DFT results

We ran DFT (PBEsol) on AgSb (I41/amd) and found that its ρλ along the c-axis is 7.938 10⁻¹⁶ Ω m². When ZrTiAg (P4/mmm) (on the lattice of ZrTiCu) is calculated with DFT (PBEsol), the ρλ along the c-axis is 17.96 10⁻¹⁶ Ω m².